DFT results

Within HSE06, the (110) surface of HfTa3WC5 (I4mm) (6.7 Å film) is found to have a D(E) averaged from about 0.2 eV below to about 0.2 eV above EF of 0.274 states/eV per atom.
A neutral Ir-on-Ni antisite in W2Ir9Ni (P4/mmm) (48-atom cell, from the pure elements) was studied in HSE06 (remark: doubtful: it includes the strain energy of another functional's geometry), where its formation enthalpy equals 0.05 eV.
Within PBEsol, a (10-10)-oriented surface of MgHfAs2 (R-3m, No. 166) (4.4 Å film) is found to have a work function Φ of 4.54 eV.
Zr4MnRh3 (P4/mmm) was studied in MACE-MPA-0 (machine-learned potential) (remark: without LO-TO splitting), where its highest phonon wavenumber at q = 0 (without LO–TO splitting) equals 201 cm-1.
NaLiCO3 (P63/mmc) was studied in BLYP, where its theoretical energy band gap equals 3.22 eV.
Experimentally, Mg2GeO4 (olivine, Pnma) has a density of 4.029 g/cm³ (single crystal, 298 K). Within HSE06, Mg2GeO4 (Pbam, No. 55) is found to have a lattice parameter a of 5.060 Å, a b-axis lattice constant of 9.233 Å, a cell parameter along the c axis of 2.897 Å, a mass per unit volume of 4.545 g/cc, a ⟨dNN⟩ of 1.930 Å and a smallest interatomic separation of 1.878 Å.
Within optB88-vdW, a two-dimensional (2D) nanosheet of PtSSe (P-3m1, No. 164) (2 layers) is found to have an energy of cleavage of 0.57 J/m2.
A (001)-oriented surface of YVO3 (Pnma, No. 62) (5.2 Å film) was studied in HSE12s, where its net spin moment equals 0.40 μB/atom.
Within SCAN, ordered FeAsSb0.5P0.5 (C2/m, No. 12) (remark: doubtful: it includes the strain energy of another functional's geometry) is found to have a ΔEf of -0.17 eV per atom.
A (100)-oriented surface of CoPSe (P21/c, No. 14) (11.1 Å film) was studied in PET-OMat-S (machine-learned potential), where its surface energy per unit area equals 0.51 J/m2.
Within r²SCAN, a (110)-oriented surface of MoMn2Ga (P4/mmm, No. 123) (4.2 Å film) (remark: doubtful) is found to have a D(E) averaged from about 0.2 eV below to about 0.2 eV above EF of 0.654 states/eV per atom, a near-EF spin polarization of -17.14 % and a maximum site-projected spin moment of 3.672 Bohr magnetons.
Within MACE-MPA-0 (machine-learned potential), TaPt2Se3Te3 (Cm, No. 8) is found to have a lowest optical phonon frequency at Γ (imaginary shown as negative) of 46.27 cm-1.
Within r²SCAN, a (110)-oriented surface of CsLiSeO4 (F-43m, No. 216) (14.4 Å film) is found to have an EA of 2.48 eV.
Within HSEsol, a (100)-oriented surface of RbSrSb (P4/nmm, No. 129) (5.6 Å film) is found to have an EA of 1.54 eV.
Co3PdFe (Cmcm, No. 63) was studied in MACE-MPA-0 (machine-learned potential), where its incompressibility equals 167 GPa.
A (10-10)-oriented surface of Hf2ZrC2N (P-3m1, No. 164) (8.4 Å film) was studied in r²SCAN, where its surface energy per unit area equals 3.98 J/m2.
A (010)-oriented surface of MgPd6Ag5 (Cmmm, No. 65) (12.0 Å film) was studied in HSE06, where its theoretical energy band gap equals 0.00 eV.
Within r²SCAN, a Si_As center (7-fold site) in CaAs2 (Pnma, No. 62) (1 in 16) is found to have a lattice parameter a of 6.946 Å, a b-axis lattice constant of 3.743 Å, a cell parameter along the c axis of 10.65 Å, an average distance from the dopant site to its 2 nearest neighbors of 2.420 Å and a change in average atomic volume of -0.225 %.
Within HSE06, the (100) surface of MgTiO3 (P-1) (5.0 Å film) is found to have a ⟨dNN⟩ of 1.817 Å, a height difference between the highest and lowest nuclei in the film of 3.857 Å and a smallest interatomic separation of 1.740 Å.
Within PBEsol, MnFe3Co2 (Cmmm, No. 65) is found to have an average volume per atom of 11.0 Å³ per atom.
Within TM, vanadium replacing Zr (6-fold site) in ZrWC2 (P3, No. 143) (1 in 9) (remark: doubtful: it includes the strain energy of another functional's geometry) is found to have a ΔE_sub of 0.69 eV.
Within PET-OMat-S (machine-learned potential), Co3Cu2Al8 (Cmmm, No. 65) is found to have a lowest optical phonon frequency at Γ (imaginary shown as negative) of 85.08 cm-1.
Within PBEsol+DMFT, a (001)-oriented surface of NiSbTe (P213, No. 198) (9.4 Å film) is found to have a maximum long-time d-shell magnetic moment in the paramagnetic phase of 0.110 Bohr magnetons, a maximum equal-time d-shell moment of 0.999 Bohr magnetons and a quasiparticle mass enhancement factor m*/mb of 1.208.
A V_Ga^{0} center (next to 2 As and 2 N) in Ga2NAs (Cm, No. 8) (32-atom cell) was studied in r²SCAN, where its D(E) averaged from about 0.4 eV below to about 0.4 eV above EF equals 0.203 states/eV per atom.
A (100)-oriented surface of Pb3Sn2SeTe4 (Imm2, No. 44) (4.5 Å film) was studied in r2SCAN+rVV10, where its surface energy per unit area equals 0.32 J/m2.
Ta3Mo13 (Pm-3m, No. 221) was studied in r²SCAN, where its incompressibility equals 261 GPa.
Within MACE-MPA-0 (machine-learned potential), the (10-10) surface of La3PdGa3Ge2 (P-62m) (6.3 Å film) is found to have a surface energy per unit area of 0.85 J/m2.
Within r²SCAN, a K_Ba center in BaMg2Ga6 (Immm, No. 71) (1 in 4) is found to have a lattice parameter a of 4.318 Å, a b-axis lattice constant of 7.593 Å, a cell parameter along the c axis of 12.01 Å, an average distance from the dopant site to its 12 nearest neighbors of 3.462 Å and a change in average atomic volume of -0.625 %.
Within AM05, a Cr_Pd center in PdIn (Pm-3m, No. 221) (1 in 16) is found to have a D(E) averaged from about 0.4 eV below to about 0.4 eV above EF of 0.381 states/eV per atom, a near-EF spin polarization of -5.45 % and a maximum site-projected spin moment of 3.667 Bohr magnetons.
La3GeS2 (P-3m1) was studied in r2SCAN+SOC, where its D(E) averaged from about 0.2 eV below to about 0.2 eV above EF equals 0.393 states/eV per atom.
Within HSE06, a (101)-oriented surface of MoIr5Al4 (P4/mmm, No. 123) (5.7 Å film) is found to have a theoretical energy band gap of 0.00 eV.
Ta3Ag2 (I4/mmm, No. 139) was studied in PBEsol, where its theoretical energy band gap equals 0.00 eV.